Calculated properties

rhombohedral InCuTe<sub>2</sub> (R3m, No. 160) by DFT-LDA => density of states N(E) averaged over approximately E<sub>F</sub> ± 0.4 eV 0.185 states/eV per atom
AlB2-type YSi<sub>2</sub>, Sb-for-Si substitution, 1 out of 24 by r2SCAN meta-GGA => density of states N(E) averaged over approximately E<sub>F</sub> ± 0.4 eV 0.492 states/eV per atom
Co3Sn2Se2 (R-3m), Pb substituting for Sn (8-fold site), 1 in 8 by DFT (PBEsol) => density of states N(E) averaged over approximately E<sub>F</sub> ± 0.4 eV 0.663 states/eV per atom, near-E<sub>F</sub> spin polarization 6.17 %, cell spin magnetic moment 2.888 μB, largest atomic spin magnetic moment 0.263 μB
Co7Al12 (P-1) by DFT (PBEsol) => density of states N(E) averaged over approximately E<sub>F</sub> ± 0.4 eV 0.608 states/eV per atom
tetragonal Al<sub>4</sub>Cu<sub>3</sub>PtLa<sub>2</sub> (P-4m2, No. 115), Tl-for-Al substitution (site 2 of 3), 1 out of 16 by vdW-DF3-opt1 => density of states N(E) averaged over approximately E<sub>F</sub> ± 0.4 eV 0.648 states/eV per atom
monoclinic AgGeSiP<sub>3</sub> (Cm, No. 8), Fe-for-Ge substitution, dopant: Fe, 25% by AM05 => density of states N(E) averaged over approximately E<sub>F</sub> ± 0.4 eV 0.255 states/eV per atom, near-E<sub>F</sub> spin polarization 1.30 %
hexagonal Pb<sub>3</sub>InZr<sub>5</sub> (P6<sub>3</sub>/mcm, No. 193) by HSE06 hybrid DFT => density of states N(E) averaged over approximately E<sub>F</sub> ± 0.4 eV 0.515 states/eV per atom
hexagonal CuAuPt<sub>2</sub> (P6<sub>3</sub>/mmc, No. 194), Zn-for-Cu substitution, dopant: Zn, 25% by WC => density of states N(E) averaged over approximately E<sub>F</sub> ± 0.4 eV 0.598 states/eV per atom